MgNi5P3 (Cmcm) by r2SCAN meta-GGA → mean atoms-in-molecules (AIM) basin volume for Mg 6.6 Å³, mean atoms-in-molecules (AIM) basin volume for Ni 11.4 Å³, mean atoms-in-molecules (AIM) basin volume for P 16.8 Å³
BiCs3Se9U2 (P-3m1) by r²SCAN+rVV10 → mean atoms-in-molecules (AIM) basin volume for Cs 37.1 Å³, mean atoms-in-molecules (AIM) basin volume for Bi 22.5 Å³, mean atoms-in-molecules (AIM) basin volume for U 18.8 Å³, mean atoms-in-molecules (AIM) basin volume for Se 35.4 Å³
Li4Cu3Cr3Te2O16 (P1) by r²SCAN+U → mean atoms-in-molecules (AIM) basin volume for Li 3.1 Å³, mean atoms-in-molecules (AIM) basin volume for Cu 9.0 Å³, mean atoms-in-molecules (AIM) basin volume for Cr 7.5 Å³, mean atoms-in-molecules (AIM) basin volume for Te 8.9 Å³, mean atoms-in-molecules (AIM) basin volume for O 13.0 Å³
Sr2MnAlS5 (P1) by r2SCAN meta-GGA → mean atoms-in-molecules (AIM) basin volume for Sr 18.5 Å³, mean atoms-in-molecules (AIM) basin volume for Mn 10.8 Å³, mean atoms-in-molecules (AIM) basin volume for Al 5.2 Å³, mean atoms-in-molecules (AIM) basin volume for S 29.7 Å³
Fe4LaSi4 (I4/m) by r2SCAN meta-GGA → mean atoms-in-molecules (AIM) basin volume for La 21.9 Å³, mean atoms-in-molecules (AIM) basin volume for Fe 12.2 Å³, mean atoms-in-molecules (AIM) basin volume for Si 16.1 Å³
ScCrAsO6 (P42nm) by r²SCAN+U → mean atoms-in-molecules (AIM) basin volume for Sc 8.0 Å³, mean atoms-in-molecules (AIM) basin volume for Cr 7.0 Å³, mean atoms-in-molecules (AIM) basin volume for As 6.0 Å³, mean atoms-in-molecules (AIM) basin volume for O 11.7 Å³
B2LaN2Rh2Y (P4mm) by r2SCAN meta-GGA → mean atoms-in-molecules (AIM) basin volume for La 18.4 Å³, mean atoms-in-molecules (AIM) basin volume for Y 14.3 Å³, mean atoms-in-molecules (AIM) basin volume for Rh 16.1 Å³, mean atoms-in-molecules (AIM) basin volume for B 5.5 Å³, mean atoms-in-molecules (AIM) basin volume for N 15.6 Å³
As4Co3Mn (P2/m) by r2SCAN meta-GGA → mean atoms-in-molecules (AIM) basin volume for Mn 10.9 Å³, mean atoms-in-molecules (AIM) basin volume for Co 10.9 Å³, mean atoms-in-molecules (AIM) basin volume for As 18.3 Å³
BiCa2GdO6 (R3) by r2SCAN meta-GGA → mean atoms-in-molecules (AIM) basin volume for Ca 12.3 Å³, mean atoms-in-molecules (AIM) basin volume for Gd 14.8 Å³, mean atoms-in-molecules (AIM) basin volume for Bi 12.9 Å³, mean atoms-in-molecules (AIM) basin volume for O 15.5 Å³
Cr2O13V4 (P2_1/c) by r²SCAN+U → mean atoms-in-molecules (AIM) basin volume for Cr 7.6 Å³, mean atoms-in-molecules (AIM) basin volume for V 7.7 Å³, mean atoms-in-molecules (AIM) basin volume for O 16.2 Å³
Fr2H5N (Cm) by r2SCAN meta-GGA → mean atoms-in-molecules (AIM) basin volume for Fr 46.4 Å³, mean atoms-in-molecules (AIM) basin volume for N 20.2 Å³, mean atoms-in-molecules (AIM) basin volume for H 10.5 Å³
Y8SiTe3S3 (R-3m) by r²SCAN+rVV10 → mean atoms-in-molecules (AIM) basin volume for Y 19.2 Å³, mean atoms-in-molecules (AIM) basin volume for Si 33.1 Å³, mean atoms-in-molecules (AIM) basin volume for Te 40.2 Å³, mean atoms-in-molecules (AIM) basin volume for S 28.4 Å³
YNi2Al2 (P4/nmm) by r2SCAN meta-GGA → mean atoms-in-molecules (AIM) basin volume for Y 15.3 Å³, mean atoms-in-molecules (AIM) basin volume for Ni 23.4 Å³, mean atoms-in-molecules (AIM) basin volume for Al 9.5 Å³
As2S3Sc6Si (C2/m) by r2SCAN meta-GGA → mean atoms-in-molecules (AIM) basin volume for Sc 11.0 Å³, mean atoms-in-molecules (AIM) basin volume for Si 28.8 Å³, mean atoms-in-molecules (AIM) basin volume for As 28.7 Å³, mean atoms-in-molecules (AIM) basin volume for S 26.1 Å³
Ba2PuS6 (P4_2/nmc) by r²SCAN+rVV10 → mean atoms-in-molecules (AIM) basin volume for Ba 26.0 Å³, mean atoms-in-molecules (AIM) basin volume for Pu 17.8 Å³, mean atoms-in-molecules (AIM) basin volume for S 26.8 Å³
CaZrV2O7 (C2) by r²SCAN+U → mean atoms-in-molecules (AIM) basin volume for Ca 12.0 Å³, mean atoms-in-molecules (AIM) basin volume for Zr 10.6 Å³, mean atoms-in-molecules (AIM) basin volume for V 8.0 Å³, mean atoms-in-molecules (AIM) basin volume for O 16.1 Å³